crystal	system	method	remark	result
amorphous In-Ga-Zn oxide (In:Ga:Zn = 10:1:1)	O atom (bonded to 4 In; 3.27 Å from the defect) at interstitial H (charge -1; as a hydroxyl; nearest metals In at 2.6 Å, In at 2.6 Å, In at 2.6 Å, In at 2.7 Å and In at 3.4 Å)	HSE06 on r²SCAN geometries	such values missed their lab check; a learned potential made the glass; it may ionize in a larger cell; metals trap two of the electrons, and in HSE06 such forms are almost never as stable as charge +1; the sign means little, as η is near 1	¹⁷O NMR quadrupolar coupling parameter C_Q 2.63 MHz
amorphous InGaZnO4	O atom (neighbours Zn at 1.98 Å (which has 4 O), In at 2.19 Å (6 O), In at 2.23 Å (5 O), In at 2.24 Å (6 O); 2.63 Å from the defect) at an O vacancy holding one H (charge +1; as H on metal; the missing O was bonded to 2 In and 2 Zn; nearest metals Zn at 1.9 Å, In at 2.0 Å, In at 2.4 Å, Zn at 2.5 Å and Zn at 3.8 Å)	HSE06 on r²SCAN geometries	such values missed their lab check; a learned potential made the glass	¹⁷O NMR quadrupolar coupling parameter C_Q -1.65 MHz; EFG asymmetry parameter η 0.71
amorphous Ga2O3	O atom (bonded to 3 Ga; 3.31 Å from the defect) at an O vacancy holding one H (charge +1; as H on metal; the missing O was bonded to 3 Ga; nearest metals Ga at 1.8 Å, Ga at 1.9 Å, Ga at 2.4 Å, Ga at 3.3 Å and Ga at 3.6 Å)	HSE06 on r²SCAN geometries	such values missed their lab check; a learned potential made the glass	¹⁷O NMR quadrupolar coupling parameter C_Q 5.92 MHz
amorphous 1:1:4 indium-gallium-zinc oxide	O atom (bonded to 2 In and 2 Zn; 2.39 Å from the defect) at an O vacancy holding one H (charge -1; as H on metal; the missing O was bonded to 1 In and 3 Zn; nearest metals Ga at 1.5 Å, In at 1.8 Å, Zn at 2.5 Å, Zn at 2.6 Å and Zn at 3.3 Å)	r²SCAN	such values missed their lab check; a learned potential made the glass; metals trap two of the electrons, and in HSE06 such forms are almost never as stable as charge +1	¹⁷O NMR quadrupolar coupling parameter C_Q -3.67 MHz; EFG asymmetry parameter η 0.51